## gas-phase adduct of Al(OH)₂F with H₂O preceding protonolysis to Al(OH)₃ and HF, calculated as a singlet
ωB97X-D3(BJ) results
Al-F bond length (bond that breaks during the reaction): 1.67 Å
Mayer bond order of the Al–F bond broken in the reaction: 1.06
H-O bond length (bond that breaks during the reaction): 0.97 Å
Mayer bond order of the H–O bond broken in the reaction: 0.94
Al–O distance (bond formed in the reaction): 1.96 Å
bond order (Mayer) of the Al–O bond formed on going from reactants to products: 0.54

## ReF₆ + AlCl₃ → ReClF₅ + AlCl₂F TS (ligand exchange, gas phase), multiplicity 2, step 1 of 2
ωB97X-D3(BJ) results
Al–F distance (bond formed in the reaction): 1.90 Å
bond order (Mayer) of the Al–F bond formed on going from reactants to products: 0.45

## the product complex of the gas-phase ligand exchange WOF4 + Al(N(CH3)2)3 → WO(N(CH3)2)F3 + Al(N(CH3)2)2F, singlet
ωB97X-D3(BJ) results
Al–F distance (bond formed in the reaction): 1.67 Å
bond order (Mayer) of the Al–F bond formed on going from reactants to products: 1.11

## product complex of the vapor-phase ligand redistribution Ir(CH₃)₃F₃ + Al(CH₃)₃ → Ir(CH₃)₄F₂ + Al(CH₃)₂F, multiplicity = 2
ωB97X-D3(BJ) results
Al–F distance (bond formed in the reaction): 1.79 Å
bond order (Mayer) of the Al–F bond formed on going from reactants to products: 0.66